Calculated properties

diamond (carbon), substitutional N impurity, charge -1, C3v symmetry, atom: the defect's N, with 3 C as neighbours | HSE06 at r²SCAN's lattice | highest single-atom vibrational wavenumber with all other atoms frozen: 1047 cm^-1
carbon at the coincidence-lattice interface of iridium (111) with the (0001) face of β-phase Si3N4, one solute atom per 1.60 nm², matched at 25:3 surface cells, rotated by 30°, Si3N4 strained by 3.2% and 3.2% | DFT-PBEsol (remark: the same calculation in r2SCAN missed its lab check; an idealized interface, with no sites tried inside the Si3N4; may include a gain of the host's own; the fracture surfaces are metastable) | solute-induced change in the work of separation per solute atom in the Rice-Wang model, solute on the Ir side after fracture (negative = embrittling): 0.79 eV
wurtzite GaN (space group P63mc), Ge on Ga's site next to Li on Ga's site, net spin 1 μB at charge 0 and 0 μB at charge -1 | HSE06 + one-dimensional multiphonon theory (remark: the carrier changes its orbital on the way; from an extrapolated curve; such values missed their lab check badly, and real capture can be far faster) | direct NMP hole capture cross section, 300 K, charge state -1: 3.1e-14 cm² | direct NMP hole capture cross section, 150 K, charge state -1: 6e-14 cm² | direct NMP hole capture cross section, 450 K, charge state -1: 2e-14 cm² | nonradiative hole capture coefficient at 300 K, direct multiphonon emission, for a centre initially in charge state -1: 3.1e-07 cm³/s | activation energy of the hole capture cross section near 300 K for charge state -1: -0.03 eV
gaseous BMeCl2, name: dichloro(methyl)borane | G0W0@ωB97X-D3(BJ)//ωB97X-D3(BJ) (remark: not checked against measurements) | negative of the energy of occupied level 10 relative to vacuum, counted from the highest, degenerate levels grouped: 23.3 eV | negative of the energy of occupied level 11 relative to vacuum, counted from the highest, degenerate levels grouped: 25.4 eV | negative of the energy of occupied level 12 relative to vacuum, counted from the highest, degenerate levels grouped: 26.4 eV